Simulation summary

## clean (110) face of InP, reaction Mg (adatom) + In (top layer) → Mg (top layer) + In (adatom) (an adatom's exchange into the top layer), surface cell area 1.47 nm²
HSE06-D3(BJ)//r2SCAN+rVV10 results
remark: not checked against measurements; its electronic state is in doubt
forward reaction barrier, Ea,fwd: 0.83 eV
reverse activation energy: 1.55 eV
overall reaction barrier, maximum energy rise from any state to a subsequent state: 0.91 eV

## a-SiO2, surface OH number density = 4.1 per nm², etch step (*O)2SiF2 + HF(g) + HF(g) → (*O)SiF3 + *OH + HF(g) (HF breaking the Si-O back bond, with a second HF as the proton's relay; once the site has reacted with 1 HF), Si site, starting bonds (Å): F 1.57, F 1.58, O 1.59, O 1.61, cell 1.45 nm²
RPBE//r2SCAN+rVV10 results
remark: r2SCAN+rVV10 missed its lab check on barriers; one patch of a glass that a learned potential made; one site of one small amorphous model; the surface is metastable, as it has a lower form
barrier height measured from the adsorbed state: 1.48 eV
transition state energy with respect to the separated reactants: 0.80 eV
Ea,rev (from the adsorbed products): 1.52 eV

## (2×1)-reconstructed Si(100) carrying one H on every dimer atom, etch step (*Si)2(*SiH)SiH + H2O(g) + H2O(g) → (*Si)(*SiH)SiH(OH) + *SiH + H2O(g) (H2O breaking the Si-Si back bond, with a second H2O as the proton's relay), surface unit cell of 1.18 nm²
RPBE//r2SCAN+rVV10 results
remark: r2SCAN+rVV10 missed its lab check on barriers
barrier height measured from the adsorbed state: 1.72 eV
transition state energy with respect to the separated reactants: 1.85 eV
Ea,rev (from the adsorbed products): 1.39 eV
overall energy barrier, desorption included (largest energy rise from any state to any later state): 1.85 eV

## a-Al2O3, reaction Al-O + H2S → Al-SH + H-O of one molecule with one Al-O bond, a single typical 1.75 Å bond between the attacked Al (bound to 4 O) and the leaving O (bound to 3 Al, angles to the bond 123° and 132°)
rev-vdW-DF2 on r2SCAN+rVV10 geometries results
remark: barely checked against measurements; a learned potential made the glass; other bonds change too; probably about 0.2 eV too low, to judge by coupled cluster on molecules; the search is unsure in glasses with a metal; includes the molecule's move from another atom, where it may react more easily; the attacked bond doesn't fully break
energy barrier relative to the most stable pre-reaction complex at the bond: 2.08 eV

## TiN(111), with a full layer of O in the places of the next N, and H on one O in three, carrying the product of Mo(CO)6 → Mo(CO)5* + CO, reaction Mo(CO)5* + H2 → Mo(CO)4(H2)* + CO, 0.93 nm² cell
optB88-vdW//r2SCAN+rVV10 results
remark: not checked against measurements; the ligand could probably leave far faster unaided; the precursor's own reaction is doubtful; the saddle may be that of another motion
barrier height measured from the adsorbed state: 1.16 eV
ETS relative to the separated reactants: 1.02 eV

## clean molybdenum (110) surface, reaction HCOOH → O2CH* + H* (by O-H scission), 1.12 nm² surface unit cell
rev-vdW-DF2//r2SCAN+rVV10 results
remark: r2SCAN+rVV10 missed its lab check on barriers
barrier height measured from the adsorbed state: 0.60 eV
ETS relative to the separated reactants: -1.10 eV

## bare W(110), reaction C3H9Si* + H2O → C3H10Si + OH* at a full inhibitor layer of chlorotrimethylsilane (bound by SiMe3Cl → SiC3H9* + Cl*; 2.0 per nm²), 1.48 nm² cell
rev-vdW-DF2//r2SCAN+rVV10 results
remark: r2SCAN+rVV10 missed its lab check on layers' densities and losses; includes a rearrangement of the surface; the products lie above the transition state
barrier height measured from the adsorbed state: 0.37 eV

## clean GaAs(001) β2(2×4), reaction SiH4(g) → SiH3* + H* (dissociative adsorption; SiH3 goes to the As atom and H to the Ga atom) at a threefold atom at the trench's edge and the dimer atom that it bears (bare Ga and bare As), surface cell area 2.55 nm²
r2SCAN+rVV10 results
remark: this method missed its lab check on barriers
ΔE‡ (from the adsorbed state): 1.04 eV
ETS relative to separated reactants: 0.69 eV
reverse activation energy: 1.40 eV
overall reaction barrier, maximum energy rise from any state to a subsequent state: 1.04 eV

## otherwise H-covered Si(001)-2×1, reaction SiHCl3(g) → SiHCl2* + Cl* (dissociative adsorption; SiHCl2 goes to the P atom and Cl to the Si atom) at the two atoms of one dimer (bare Si and bare P), 2.36 nm² cell
HSE06-D3(BJ)//r2SCAN+rVV10 results
remark: r2SCAN+rVV10 missed its lab check on barriers; the saddle covers only part of the step
ΔE‡ (from the adsorbed state): 0.53 eV
ETS relative to separated reactants: -0.02 eV
overall reaction barrier, maximum energy rise from any state to a subsequent state: 0.53 eV

## Ge(100)-(2×1) with one SH and one H on each dimer, all SH on the same side of the dimer row, etch step (*Ge)2(*GeH)Ge(SH) + HF(g) + HF(g) → (*Ge)2(*GeH)GeF + HF(g) + H2S(g) (HF replacing SH, with a second HF as the proton's relay), at a site where one Ge atom starts bonded to S at 2.26, Ge at 2.45, Ge at 2.46, Ge at 2.50 Å, 1.28 nm² cell
RPBE//r2SCAN+rVV10 results
remark: r2SCAN+rVV10 missed its lab check on barriers
barrier height measured from the adsorbed state: 0.89 eV
transition state energy with respect to the separated reactants: 0.51 eV
Ea,rev (from the adsorbed products): 0.41 eV
overall energy barrier, desorption included (largest energy rise from any state to any later state): 0.89 eV

## 4H-SiC(0001), with one H on each top Si atom, etch step (*C)3SiH + Br(g) → (*C)3Si• + HBr(g) (Br• taking H), 0.98 nm² cell
HSE06-D3(BJ)//r2SCAN+rVV10 with a CCSD(T) cluster correction results
remark: this method missed its lab check on barriers; no saddle was found; on the hexagonally stacked one of this polytype's two terraces; semilocal DFT tends to lower or remove radicals' barriers
barrier height ΔE‡ above the adsorbed pre-reaction complex: 0.46 eV

## amorphous MoO3 with an OH density of 4.1 nm⁻², as a model of native Mo oxide, reaction O-H* + HfCp(OMe)3 → O-Hf(OMe)3* + CpH (HfCp(OMe)3 = (cyclopentadienyl)trimethoxohafnium), 1.46 nm² surface unit cell
rev-vdW-DF2//r2SCAN+rVV10 results
remark: r2SCAN+rVV10 missed its lab check on barriers; includes a rearrangement of the surface; one patch of a glass that a learned potential made
barrier height measured from the adsorbed state: 0.96 eV

## amorphous Si3N4 surface with 4.3 NH2 nm⁻² and 4.3 NH nm⁻², reaction [C4H10N]H* + RuO4 → [C4H10N]ORuO2(OH)* at a full inhibitor layer of butylamine (bound by BuNH2 → C4H11N*; 1.7 per nm²), 1.16 nm² surface unit cell
HSE06-D3(BJ)//r2SCAN+rVV10 results
remark: not checked against measurements; its edge-sharing tetrahedra may be unusually reactive; its electronic state is in doubt; one patch of a glass that a learned potential made; the adsorbed precursor is ionized, so this holds only at about one per cell; the slab has a lower form
barrier height measured from the adsorbed state: 1.04 eV

## clean (10-10) face of GaN, reaction Ga(CH3)3(g) → Ga(CH3)2* + CH3* (dissociative adsorption; Ga(CH3)2 goes to the N atom and CH3 to the Ga atom) at two top atoms that surface each other across a trough (bare Ga and bare N), surface cell area 1.32 nm²
rev-vdW-DF2//r2SCAN+rVV10 results
remark: r2SCAN+rVV10 missed its lab check on barriers
ΔE‡ (from the adsorbed state): 0.02 eV
ETS relative to separated reactants: -1.33 eV
reverse activation energy: 0.39 eV

## non-crystalline Ta2O5 with 4.7 surface OH groups per square nanometer, reaction O-H* + Mo(PhEt)2 → O-Mo(PhEt)(PhEt·H)* (Mo(PhEt)2 = bis(ethylbenzene)molybdenum), 1.27 nm² surface unit cell
rev-vdW-DF2//r2SCAN+rVV10 results
remark: r2SCAN+rVV10 missed its lab check on barriers; a lower path may exist; crowded by its periodic images; one patch of a glass that a learned potential made; the slab has a lower form
barrier height measured from the adsorbed state: 1.19 eV
ETS relative to the separated reactants: 0.01 eV

## Si0.5Ge0.5(100) (2×1) reconstruction with one H on each atom of the dimers, etch step (*Ge)(*GeH)(*Si)SiH + HF(g) + HF(g) → (*Ge)(*GeH)(*Si)SiF + HF(g) + H2(g) (HF replacing H, with a second HF as the proton's relay), site with one Si atom initially bonded to one H (1.49 Å), one Si (2.36 Å) and two Ge (2.40, 2.45 Å), 1.22 nm² surface cell
ωB97M-V//r2SCAN+rVV10 results
remark: r2SCAN+rVV10 missed its lab check on barriers; one random arrangement of the alloy
barrier height measured from the adsorbed state: 1.43 eV
transition state energy with respect to the separated reactants: 0.92 eV
Ea,rev (from the adsorbed products): 2.31 eV

## clean copper (111) surface, reaction HfCp(NMe2)3 → Hf(NMe2)3* + C5H5* (HfCp(NMe2)3 = (cyclopentadienyl)tris(dimethylamido)hafnium), 0.88 nm² surface unit cell
RPBE//r2SCAN+rVV10 results
remark: r2SCAN+rVV10 missed its lab check on barriers; a lower path may exist; crowded by its periodic images
barrier height measured from the adsorbed state: 0.93 eV
ETS relative to the separated reactants: 3.12 eV

## amorphous AlF3, ligand transfer F* + SiCl2(CH3)2 → Cl* + SiFCl(CH3)2, which hands Cl to a top Al atom (originally bonded to 5 F), surface unit cell of 1.39 nm²
HSE06-D3(BJ)//r2SCAN+rVV10 results
remark: r2SCAN+rVV10 missed its lab check on barriers; a higher saddle may lie on the way; one site of one small amorphous model; the barrier may be largely the molecule's release from another site
barrier height measured from the adsorbed state: 1.43 eV
transition state energy with respect to the separated reactants: 0.31 eV
Ea,rev (from the adsorbed products): 0.84 eV

## amorphous Si44N62H26 (a model of SiN:H at 20 at.% H concentration), reaction Si-N + H2S → Si-SH + H-N of one molecule with one Si-N bond, at one 1.79 Å bond picked for a low transition state, with the attacked Si bonded to 1 H and 3 N, and the leaving N to 1 H and 2 Si at angles of 119° and 126° to the bond
PBE0-D3(BJ) on r2SCAN+rVV10 geometries results
remark: barely checked against measurements; the glass is a bond-switching model; probably about 0.2 eV too low, to judge by coupled cluster on molecules
energy barrier relative to the most stable pre-reaction complex at the bond: 0.44 eV

## non-crystalline InGaZnO4 with 6.9 surface OH per nm², reaction O-H* + O-HfCl3* → (O)2HfCl2* + HCl (later ligand exchange; following O-H* + HfCl4 → O-HfCl3* + HCl; the grafted Hf is bonded to one O and one OH of the surface), surface cell area 1.16 nm²
RPBE//r2SCAN+rVV10 results
remark: r2SCAN+rVV10 missed its lab check on barriers; a higher saddle may lie on the way; no saddle was found; one patch of a glass that a learned potential made
forward reaction barrier, Ea,fwd: 1.05 eV

## clean wurtzite ZnO(10-10) surface, ligand transfer O* + COF2 → O-COF* + F*, which hands F to a top Zn atom (originally bonded to 3 O), surface unit cell of 1.34 nm²
RPBE//r2SCAN+rVV10 results
remark: not checked against measurements
barrier height measured from the adsorbed state: 0.20 eV
transition state energy with respect to the separated reactants: -0.25 eV
reverse activation energy: 1.34 eV

## H/Al0.25Ga0.75N(000-1), reaction Mg(C5H5)2(g) + H* → MgC5H5* + C5H6(g) (exchange with a surface group; the molecule's C atom bonds to the surface group's H atom, and the rest of the molecule stays on the surface) at a surface N atom, θ_H = 0.75 ML, cell area 1.04 nm²
HSE06-D3(BJ)//r2SCAN+rVV10 results
remark: not checked against measurements; crowded by its periodic images; one random arrangement of the alloy
activation barrier relative to an intermediate: 1.53 eV
ETS relative to separated reactants: 0.20 eV
reverse barrier from an intermediate: 0.73 eV

## non-crystalline HfO2 with 6.7 surface OH groups per square nanometer, reaction Hf(OtBu)4 → Hf(OtBu)3* + OtBu* (Hf(OtBu)4 = tetrakis(tert-butoxo)hafnium), 2.39 nm² surface unit cell
optB88-vdW//r2SCAN+rVV10 results
remark: r2SCAN+rVV10 missed its lab check on barriers; a higher saddle may lie on the way; an approximate top, which may be no true saddle; one patch of a glass that a learned potential made
barrier height measured from the adsorbed state: 0.90 eV
ETS relative to the separated reactants: -1.54 eV

## clean (10-10) face of AlN, reaction NH3(g) → NH2* + H* (dissociative adsorption; NH2 goes to the Al atom and H to the N atom) at two top atoms that surface each other across a trough (bare Al and bare N), surface cell area 1.23 nm²
ωB97M-V//r2SCAN+rVV10 results
remark: r2SCAN+rVV10 missed its lab check on barriers
ΔE‡ (from the adsorbed state): 0.24 eV
ETS relative to separated reactants: -1.65 eV
reverse activation energy: 0.41 eV

## clean ruthenium (0001) surface, reaction Ru(PhEt)(Et-chd) → Ru(PhEt)* + Et-chd* (Ru(PhEt)(Et-chd) = (1-ethyl-1,4-cyclohexadiene)(ethylbenzene)ruthenium) at a full inhibitor layer of butylphosphonic acid (bound by BuPO3H2 → PC4H10O3* + ½ H2; 5.7 per nm²), 1.57 nm² surface unit cell
r2SCAN+rVV10 results
remark: not checked against measurements; a surface atom is drawn up, over an unknown barrier; crowded by its periodic images; from a constrained structure, not a true saddle; its electronic state is in doubt; the reference layer relaxed to a lower form
barrier height measured from the adsorbed state: 7.57 eV

## Nb(110) bearing 3.3 terrace F per nm², etch step *NbF4 + *F → NbF5(g) (the Nb is an adatom, and takes F from the terrace), surface unit cell of 1.23 nm²
rev-vdW-DF2//r2SCAN+rVV10 results
remark: not checked against measurements; no saddle was found
ΔE‡: 3.38 eV

## clean Si(001)-(2×1) surface with Ge as the topmost atomic layer, reaction In (adatom) + Ge (top layer) → In (top layer) + Ge (adatom) (an adatom's exchange into the top layer), surface cell area 2.36 nm²
RPBE//r2SCAN+rVV10 results
remark: not checked against measurements; its electronic state is in doubt
forward reaction barrier, Ea,fwd: 1.40 eV
reverse activation energy: 0.37 eV

## Si0.75Ge0.25(001) 2×1 surface with spectator H adatoms away from the reaction site, its in-plane lattice fixed to that of Si (−1.0% strain), reaction Cl* + H* → HCl(g) (recombinative desorption) at the two atoms of one dimer (Si-Cl and Ge-H), surface cell area 2.36 nm²
RPBE//r2SCAN+rVV10 results
remark: r2SCAN+rVV10 missed its lab check on barriers; no saddle was found; one random arrangement of the alloy
forward reaction barrier, Ea,fwd: 1.99 eV

## bare anatase TiO2(101) surface, etch step *OH + *OH → *O + H2O(g) (H2O forming from OH and a neighbouring OH; once the site has reacted with 2 HF), surface unit cell of 1.16 nm²
r2SCAN+rVV10 results
remark: not checked against measurements; the initial surface may have a lower form
ΔE‡: 0.64 eV
Ea,rev (from the adsorbed products): 0.29 eV

## clean (11-20) face of GaN, reaction Be (adatom) + Ga (top layer) → Be (top layer) + Ga (adatom) (an adatom's exchange into the top layer), surface cell area 1.14 nm²
ωB97M-V//r2SCAN+rVV10 results
remark: not checked against measurements
forward reaction barrier, Ea,fwd: 0.77 eV
reverse activation energy: 2.70 eV

## amorphous hydrogenated silicon with 10 at.% hydrogen content (simulated as H12Si108), reaction Si-H + HF → Si-F + H2 of one molecule with one Si-H bond, at one 1.49 Å bond picked as typical, with the attacked Si bonded to 2 H and 2 Si, and the leaving H to 1 Si
r2SCAN+rVV10 results
remark: barely checked against measurements; a learned potential made the glass; probably about 0.2 eV too low, to judge by coupled cluster on molecules
energy barrier relative to the most stable pre-reaction complex at the bond: 0.98 eV

## hydroxylated monoclinic ZrO2(-111), with 4.5 bridging OH per nm², carrying the product of O-H* + RuO4 → O-RuO3(OH)*, reaction RuO3(OH)* + H2 → (RuO3(OH)·H2)* (with its H-H bond parted), 1.33 nm² surface unit cell
optB88-vdW//r2SCAN+rVV10 results
remark: not checked against measurements
barrier height measured from the adsorbed state: 0.17 eV
ETS relative to the separated reactants: 0.08 eV
adsorbed-product state energy with respect to the isolated reactants: -2.83 eV